DFT results

According to PBE+D3(BJ), ordered SnS1.5Se0.5 (P-6m2) (keeping the W2S3Se lattice) has a DOS within ~0.4 eV of EF of 0.450 states/eV per atom.

At the DFT-LDA level, a two-dimensional crystal of ZrSn3S8 (-1.2% equibiaxial in-plane strain) shows a calculated band gap of 0.59 eV.

At the DFT (PBE) level, fluorite-type CoSi2 (-3% [110] uniaxial strain) shows a calculated band gap of 0.00 eV.

At the rSCAN level, LaCu2 (P6/mmm) shows a DOS within ~0.2 eV of EF of 0.601 states/eV per atom and an avg. Fermi velocity vF of 5.580 10⁵ m/s.